Calculated properties

r2SCAN+rVV10//rev-vdW-DF2 run on reaction cyclo[CCHCHCHCH]* → CHCHCHCHC* on Al/Cu-terminated η2-CuAl(001) (axes b < c < a) (remark: not checked against measurements) finished: reaction energy (each species adsorbed separately) = 1.04 eV
optB86b-vdW on r2SCAN geometries run on dinickel silicide (Ni2Si) [#62], gallium diffusing by the vacancy mechanism, Ni-site species + V_Ni pair, cell setting with b < a < c (remark: not checked against measurements) finished: solute-vacancy binding energy (positive if they attract) = 0.24 eV
HSE06 on r2SCAN geometries run on amorphous In-Ga-Zn oxide (In:Ga:Zn = 1:4:1), O atom (bonded to 3 Ga at 1.80 to 1.93 Å), defect-free, quenched sample 7 (remark: such values missed their lab check; a learned potential made the glass) finished: quadrupole coupling C_Q of ¹⁷O = 5.55 MHz
HSE06 on r2SCAN geometries run on amorphous mixed oxide of indium, gallium and zinc in the atomic proportions 2:1:1, Zn atom (bonded to 3 O; to 4 O without the defect; 2.38 Å from the defect) at an O vacancy (charge 0; the missing O was bonded to 1 In, 2 Ga and 1 Zn; nearest metals Ga at 1.6 Å, Ga at 1.6 Å, In at 2.2 Å, Zn at 2.4 Å and In at 3.7 Å) (remark: such values missed their lab check; a learned potential made the glass) finished: quadrupole coupling C_Q of ⁶⁷Zn = 52.3 MHz
r2SCAN+rVV10 run on co-substituted antipolar Pbca-Hf0.5Zr0.5O2 with Al at a cation fraction of 3.12% and H at an anion fraction of 1.56%, no applied stress, one SQS realization with cell contents Zr16Hf15AlO63H (remark: not checked against measurements) finished: shortest edge of the pseudocubic cell = 5.003 Å, middle edge of the pseudocubic cell = 5.049 Å, longest edge of the pseudocubic cell = 5.224 Å
r2SCAN+rVV10 on rescaled PBEsol geometries run on nickel (Ni) [#225], [010] step on the (100) surface, non-reconstructed (501) vicinal slab, 1 ML step height, 8.7 Å terrace width (remark: this method missed its lab check) finished: step formation energy per period = 376 meV, step formation energy per length = 108.3 meV/Å
G0W0@ωB97X-D3(BJ)//ωB97X-D3(BJ) run on gaseous Ir(CO)(PH3), name: carbonyl(phosphine)iridium (remark: not checked against measurements) finished: binding energy of occupied level 7 (counted from the highest, with levels of like energy grouped) = 9.0 eV, binding energy of occupied level 8 (counted from the highest, with levels of like energy grouped) = 12.0 eV, binding energy of occupied level 9 (counted from the highest, with levels of like energy grouped) = 14.8 eV, binding energy of occupied level 10 (counted from the highest, with levels of like energy grouped) = 15.4 eV, binding energy of occupied level 11 (counted from the highest, with levels of like energy grouped) = 15.8 eV, binding energy of occupied level 12 (counted from the highest, with levels of like energy grouped) = 18.6 eV
HSE06 run on rutile SnO2 [P42/mnm], Ni on Sn's site, charge -2, spin 1, about D2h symmetry, nucleus: Ni with 6 O at 2.08 to 2.09 Å, part of the defect and with the most spin (remark: transition-metal guests' couplings missed their lab check; much of the isotropic part may be the PAW potential's error; the orbital term is left out, and may be large) finished: principal ⁶¹Ni hyperfine value (smallest in size) = 65.7 MHz, principal ⁶¹Ni hyperfine value (middle in size) = 74.0 MHz, principal ⁶¹Ni hyperfine value (largest in size) = 80.3 MHz, core-polarization part of the isotropic ⁶¹Ni hyperfine coupling = 88.6 MHz
HSE06 ΔSCF on r2SCAN+rVV10 geometries run on bare 4H-SiC(11-20), C atom (bonded to O and 2 C, and to C of the surface; one of 2 alike) of intact adsorbed acetylacetone (enol), coverage 0.93 per nm² (remark: not checked against measurements; at best metastable, as a reacted form is lower) finished: core-level C 1s binding-energy shift (relative to C bonded to O and 2 C in gaseous Hacac, C-O 1.25 Å, C-C 1.43 to 1.50 Å) = -1.12 eV
ωB97M-V/SMD//B3LYP-D4 run on HF2⁻-mediated Zr–O bond scission in the ZrO2 model cluster Zr(OH)3-OZr(OH)3 in water, 3 additional explicit water molecules, 1 M etchant, pathway in which the metal first binds the incoming group (remark: this method missed its lab check; the metal has fewer neighbors than in many solids, so may react far more easily than its film; the metal may hold too few waters; ωB97M-V's barriers on metals are below measured ones; forms with a further bridge, which can be much lower, were left out) finished: gas-phase electronic part of the Gibbs energy barrier at 25 °C = 37.6 kJ/mol, continuum solvation part of the Gibbs energy barrier at 25 °C = 10.7 kJ/mol, zero-point part of the Gibbs energy barrier at 25 °C = -0.7 kJ/mol, thermal enthalpy part of the Gibbs energy barrier at 25 °C = -2.2 kJ/mol, entropic (-TΔS) part of the Gibbs energy barrier at 25 °C = 4.0 kJ/mol
DD-RSH-CAM run on Al7BN8 [#8], Gd(Al), ordered compound, not a random alloy, Wyckoff site 4b, 4 × N at d_avg = 1.90 Å (remark: a further charge may be stable) finished: highest stable charge = 2 e
RPBE on r2SCAN geometries run on added Si atom in a-Ru50Zr50, relaxed from the largest voids, site-averaged (remark: not checked against measurements; a learned potential made the glass; some hops don't start from their lowest state) finished: solution energy at the easiest hop's saddle (against bulk Si) = -0.13 eV
DD-PBE0 on HSE06 geometries run on gallium phosphide (GaP), Mg(Ga)-V(P) associate, charge +1, spin 1/2, about C3v symmetry, nucleus: P with 3 Ga at 2.32 to 2.35 Å and 1 Mg at 2.46 Å, 4.65 Å from the atom with the most spin, mean of 3 alike (remark: this charge is never the stable one; the isotropic part lacks core polarization) finished: isotropic ³¹P hyperfine coupling a = 3.14 MHz, axial ³¹P hyperfine coupling b (A∥ = a + 2b) = 4.36 MHz
RPBE//rev-vdW-DF2 run on reaction Ru(C2H5)Cp(CO)2* → RuCp(CO)2* + C2H5* on Ru(10-15) precovered with 8.9 O per nm², in-plane cell area 1.69 nm² (remark: the layer has a lower arrangement that the search missed; the program warned about an electronic state; the layer rearranges into a higher form than its reference, and a lower one may exist; the search may have missed a lower arrangement of the layer; it binds differently on the clean surface) finished: energy of the transition state less that on the clean surface, both relative to the gas = 0.97 eV
r2SCAN-D4/SMD//B3LYP-D4 run on aqueous Ge(OH)3-OGe(OH)3 + F⁻ reaction (Ge–O cleavage, GeO2 cluster model), associative path, 1 extra explicit water, 1 M etchant (remark: this method missed its lab check; with so few waters the barrier may be far off) finished: Gibbs energy barrier at 25 °C (largest rise from the reactants or any minimum reached first) = 56.0 kJ/mol, log10 of the Eyring rate per bond in s⁻¹ (25 °C, 1 mol/L of etchant) = 3.0
PBEsol on HSE06 geometries run on Si2N2O [Cmc21], Mn on Si's site, charge -1, spin 2, about C1 symmetry, nucleus: Mn with 1 O at 1.81 Å and 3 N at 1.87 to 1.96 Å, part of the defect and with the most spin (remark: not checked against measurements) finished: quadrupole coupling eQVzz/h of ⁵⁵Mn = -26.6 MHz
ωB97X-D3(BJ) run on gaseous WHEt5⁻, doublet, rearranged, anion of: pentaethylhydridotungsten finished: Hirshfeld charge on the W atom = 0.42 e, Hirshfeld spin population on the W atom = 0.84
B3LYP-D4/C-PCM with 12 explicit outer waters run on uncharged aqueous species [TiCl(OH)2(H2O)3], six-coordinate octahedral, total spin 1/2 finished: mean bond length from Ti to Cl = 2.890 Å, mean bond length from Ti to hydroxide = 1.917 Å, mean bond length from Ti to water = 2.165 Å, number of hydrogen bonds donated to the outer waters = 8, number of hydrogen bonds accepted from the outer waters = 6
HSE06 run on m-hafnium oxide, Ca(Hf)-F(i) associate, total magnetization (μB): 1 for q = -2, 0 for q = -3, metastable minimum for q = -2 (remark: one charge is never the lowest (negative U); the host also self-traps holes; such energies were too low in their lab check) finished: vertical photoionization energy (hole release from charge -2) = 3.59 eV
HSE06 on r2SCAN geometries run on amorphous indium zinc oxide with an atomic In:Zn ratio of 2:1, In atom (bonded to 5 O; 3.69 Å from the defect) at interstitial H (charge -1; as a hydroxyl; nearest metals In at 2.4 Å, In at 2.6 Å, Zn at 2.7 Å, Zn at 2.7 Å and In at 2.8 Å) (remark: such values missed their lab check, which had only other elements; a learned potential made the glass; it may ionize in a larger cell; metals trap two of the electrons, and in HSE06 such forms are almost never as stable as charge +1) finished: quadrupole coupling C_Q of ¹¹⁵In = -162 MHz
r2SCAN run on Au at the coincidence interface of Cu(111) with O-terminated α-quartz SiO2(0001), one solute atom per 0.66 nm², matched at 4:1 surface cells, rotated by 0°, SiO2 strained by 2.8% and 2.8% (remark: not checked against measurements; an idealized interface, with no sites tried inside the SiO2; the conductor would break within itself first; the bare oxygen-rich face may have a lower form) finished: free-surface segregation energy from a substitutional site in bulk Cu (negative if bound) (solute on the Cu fracture surface) = -0.65 eV
ωB97M-V//ωB97X-D3(BJ) run on abstraction reaction SiH3N(CH3)2 + O → SiH3N(CH2)(CH3) + OH in the gas phase (remark: this method missed its lab check on activation energies) finished: activation enthalpy at 298 K (from separated reactants, triplet path) = -5.6 kJ/mol
B3LYP-D4/C-PCM run on the intermediate in the aqueous cleavage of the Si-C bond of Si(OH)2-CH2 in the ring Si(OH)2CH2(SiH2CH2) (a cluster model of SiC or SiCO) by OH⁻, 3 further explicit waters, etchant at 1 mol/L, associative path; at this point: adduct finished: Si-C distance (bond to the leaving group) = 2.021 Å
r2SCAN ΔSCF on r2SCAN+rVV10 geometries run on clean TiN(100), N atom (bonded to 2 C and Hf, and to Ti of the surface; one of 3 alike) of intact adsorbed Hf(NEtMe)4, coverage = 0.56/nm2 (remark: its lab check passed, but had no case like this; the hole is probably overscreened in this small cell) finished: core-level N 1s binding energy (from the Fermi level, calibrated to one measured line) = 399.18 eV, core-level N 1s binding-energy shift (relative to the substrate's own line) = 1.96 eV, final-state (screening) part of the N 1s shift (relative to the substrate's own line) = 1.17 eV
harmonic transition-state theory on optB88-vdW//rev-vdW-DF2 run on SiH3N(CH3)2* → N(CH3)2* + SiH3* on tetragonal WSi2(112) (Si-terminated) with 6.4 Br/nm² preadsorbed, in-plane cell area 1.24 nm² (remark: the same calculation in rev-vdW-DF2 missed its lab check on clean surfaces' barriers; the layer has a lower arrangement that the search missed; the surface itself rearranges; may be too fast, as any rise to the separated fragments isn't counted) finished: log10 of the reaction probability per collision from the gas (300 °C, if the layer doesn't block it) = -19.8
CCSD(T)//ωB97X-D3(BJ) run on gas-phase dissociative ionization e⁻ + YCl2(NHtBu) → YCl(NHtBu)⁺ (rearranged) + Cl + 2 e⁻ (remark: not checked against measurements) finished: thermochemical threshold energy at 0 K = 10.96 eV
harmonic transition-state theory on r2SCAN+rVV10//rev-vdW-DF2 run on reaction Rh(hfac)(CO)2* → Rh(CF3C(O)CC(CF3)O)(CO)2* + H* on Rh(211) precovered with 1.1 hfac per nm², 1.78 nm² cell, hfac: hexafluoroacetylacetonate (remark: the same calculation in rev-vdW-DF2 missed its lab check on clean surfaces' barriers; a lower path, on which other bonds change too, may exist; the slab's lower magnetic state isn't used; may be too fast, as any rise to the separated fragments isn't counted) finished: log10 of the forward rate constant in s⁻¹ (200 °C) = -4.2, log10 of the forward rate constant in s⁻¹ (300 °C) = -1.0, log10 of the forward rate constant in s⁻¹ (400 °C) = 1.2, log10 of the reaction probability per collision from the gas (300 °C, if the layer doesn't block it) = 0.0
HSE06 ΔSCF on r2SCAN+rVV10 geometries run on hydroxylated wurtzite ZnO(0001), with 5.6 bridging OH per nm², C atom (in C5H13InNO; bonded to 2 H and 2 C) of the adsorbed product of the step O-InMe(dmp)* + H2O → O-In(OH)(dmp)* + CH4 (earlier: InMe2(dmp) binds at O-H and loses Me as CH4; dmp = 3-dimethylaminopropyl), coverage 0.92 per nm² (remark: not checked against measurements; the slab has an unscreened polarization field; the product may have lower forms) finished: core-level C 1s binding-energy shift (relative to C bonded to 2 H and 2 C in gaseous InMe2(dmp)) = -1.65 eV
HISS run on silicon (Si), Se(Si)-Te(Si) associate, spin-polarized, total moment 1 μB at charge state +1 and 0 μB at charge state 0 (remark: depends on the cell's size; from an extrapolated curve; such barriers missed their lab check, and real ones can be far lower) finished: classical capture barrier from the configuration-coordinate curves (electron capture at charge +1) = 0.18 eV
optB86b-vdW on r2SCAN geometries run on Nb4N3 [I4/mmm], dissolved In, rich limits set by the pure elements or spontaneous vacancies, ignoring other compounds (remark: the same calculation in r2SCAN missed its lab check; this route is in doubt) finished: equilibrium activation energy of diffusion by Nb vacancies, from its most stable site (Nb-rich) = 5.19 eV, equilibrium activation energy of diffusion by Nb vacancies, from its most stable site (N-rich) = 3.17 eV
rev-vdW-DF2 run on subsurface F_i in TaSi2(10-12) (Si termination), 5 F adatoms per cell (4.9 nm⁻²), the most weakly bound one moved to its preferred site between 2.15 and 4.3 Å deep while the rest remain adsorbed (remark: a host atom moved far off its site) finished: height of F above the clean surface's top atoms = -3.56 Å, distance from F to the nearest Si = 1.78 Å, distance from F to the nearest other F of the layer = 5.31 Å, Bader charge of F = -0.94 e
r2SCAN run on Ru diffusion in bulk fcc Cu (remark: this method missed its lab check) finished: activation energy including any defect formation = 2.39 eV